SrCa2Cr2O7 in Cmcm | PBE+U | magnetic moment per atom 0.0 μB per atom
Co2Au3 in R-3m | r2SCAN | magnetic moment per atom 0.8 μB per atom
Cr5Ga2B3 in R-3m | PBE | magnetic moment per atom 0.1 μB per atom
Nd2O2Se in P-3m1, +2% biaxial strain in the (0001) plane, other dimensions held | PBEsol | magnetic moment per atom 1.2 μB per atom
PbReSe4 in P3m1, at 0.5 GPa | LDA | magnetic moment per atom 0.1 μB per atom
ordered VS0.5Se1.5 in P-3m1 | LDA | magnetic moment per atom 0.2 μB per atom
CsMn2P2 in I4/mmm | SCAN | magnetic moment per atom 0.8 μB per atom
CaMnBi2 in P4/nmm, +3% shear strain between [110] and [001] | PBEsol (remark: not the ground state) | magnetic moment per atom 0.9 μB per atom
Fe in Im-3m, +0.8% biaxial strain in the (001) plane | PBE | magnetic moment per atom 2.1 μB per atom; vs measured: unstrained Fe (bcc, Im-3m): saturation moment per atom 2.2 μB (0 K)
FeCo3 in Cmmm, -1.2% biaxial strain in the (001) plane | revTPSS | magnetic moment per atom 1.9 μB per atom
Fe6PdPt in P4/mmm | r2SCAN | magnetic moment per atom 2.4 μB per atom
Ru2Co3Ni3 in P-4m2 | r2SCAN | magnetic moment per atom 1.3 μB per atom
Ta3Mn3Sn2 in P-6m2 | PBEsol | magnetic moment per atom 0.7 μB per atom
CrZnTe2 in R-3m | HSE06 (remark: not the ground state) | magnetic moment per atom 1.0 μB per atom
NaLaCo6O8 in Pm-3 | PBE+U | magnetic moment per atom 0.0 μB per atom
MnNi3Al2 in I4/mmm, I4/mmm order with 67% unlike pairs | LDA | magnetic moment per atom 0.6 μB per atom
Gd2O3 in P-3m1, on the lattice of La2O3 | LDA+U | magnetic moment per atom 2.8 μB per atom
Y3Co6Sn5 in Immm | PBE | magnetic moment per atom 0.0 μB per atom
Co7Ge4 in P-6m2, +0.5% biaxial strain in the (0001) plane | LDA | magnetic moment per atom 0.2 μB per atom
NiSnV2O8 in C2/m | LDA | magnetic moment per atom 0.2 μB per atom
Cr2TiS4 in C2/m, +1% uniaxial strain along [001] | PBEsol | magnetic moment per atom 0.8 μB per atom
Fe2CoNi5 in Pmmm, -2.4% biaxial strain in the (100) plane | r2SCAN | magnetic moment per atom 1.4 μB per atom
Li2IrO3 in C2/m, +2% uniaxial strain along [001] | vdW-DF-cx | magnetic moment per atom 0.2 μB per atom
B2 HgMn | PBEsol | magnetic moment per atom 0.0 μB per atom